Calculated properties

## Y2ZnIn intermetallic, thin (110)-oriented layer, about 10 Å thick
HSE06 results
workfunction: 3.74 eV

## tetragonal Ca3Mg4La intermetallic in P4/mmm, No. 123, (1 1 0)-oriented surface, 5.5 Å film
r2SCAN results
workfunction: 3.04 eV

## Nb4AlSiC2 in P-6m2, (11-20) surface, 4.7 Å film
HISS results
workfunction: 3.87 eV

## tetragonal ordered CuS0.5Te0.5 in P4mm, No. 99, 2D sheet, 1 layer
rev-vdW-DF2 results
remark: doubtful
workfunction: 6.27 eV

## monoclinic TaMo intermetallic in C2/m, No. 12, (1 0 0)-oriented surface, 15.9 Å film
r2SCAN results
workfunction: 3.90 eV

## tetragonal MgPd8 intermetallic in I4/mmm, No. 139, (1 1 0)-oriented surface, 11.7 Å film
PBEsol results
workfunction: 5.11 eV

## monoclinic FePdNi4 intermetallic in C2/m, No. 12, (1 1 0)-oriented surface, 12.8 Å film
HSE06 results
workfunction: 4.37 eV

## IrB, (100) film, about 8 Å thick, with Pt for the outermost Ir
r2SCAN results
workfunction: 5.11 eV

## Ta3Mo2Fe in P4/mmm, (110) surface, 8.9 Å film
HISS results
workfunction: 4.82 eV

## trigonal MgLaCu2Ga2 intermetallic in P-3m1, No. 164, (10-10)-oriented surface, 11.0 Å film
r2SCAN results
workfunction: 4.27 eV

## strontium copper zinc germanide SrCuZnGe2, thin (100)-oriented layer, about 9 Å thick (on the ordered crystal's own axes), with Cd for the outermost Zn
r2SCAN results
workfunction: 3.81 eV

## tetragonal Zr2Pt2GaBi intermetallic in I-42d, No. 122, (1 1 0)-oriented surface, 4.5 Å film
r2SCAN+rVV10 results
workfunction: 3.92 eV